[BEEF-vdW on rescaled rev-vdW-DF2 geometries] inward hopping of F at the Cu (111) facet, initial state: most stable surface site, final state: most stable subsurface site down to 2.15 Å, moving atom: the most weakly adsorbed of 3 F per cell (5.9 nm⁻²), others remain adsorbed (remark: not checked against measurements; a lower route may have been missed; the saddle leads to a state with another adatom moved): overall barrier (without zero-point energy) = 2.07 eV
[DD-r²SCAN] hexagonal lanthana, Si incorporated on the La sublattice, spin-polarized, total moment 1 μB at charge state 0 and 0 μB at charge state -1, not the lowest-energy structure but a metastable one at charge state 0 (remark: one charge is never the lowest (negative U)): transition level above valence band (0/-1) = 4.21 eV, transition level below conduction band (0/-1) = 1.82 eV
[r²SCAN+rVV10 with PBEsol's Born charges and ε∞] perovskite SrZrO3 with 1 Sc for Zr and 1 Nb for Zr in 8 formula units, lowest arrangement found, stress-free, space group P-1, pseudocubic axes a ≤ b ≤ c, single domain at 0 K and fixed strain (remark: not checked against measurements): permittivity between fields of ±1 MV/cm (along c) = 40.6, polarization induced by 1 MV/cm (along c) = 3.50 μC/cm², energy density stored at 1 MV/cm (along c) = 1.73 J/cm³
[HSE06] C (Fd-3m), Ag on C's site, charge -2, spin 1/2, about Cs symmetry, nucleus: C with 3 C at 1.47 to 1.49 Å and 1 Ag at 1.90 Å, 3.05 Å from the atom with the most spin, mean of 2 alike: principal ¹³C hyperfine value (smallest in size) = -1.70 MHz, principal ¹³C hyperfine value (middle in size) = -2.54 MHz, principal ¹³C hyperfine value (largest in size) = 23.9 MHz, core-polarization part of the isotropic ¹³C hyperfine coupling = -9.89 MHz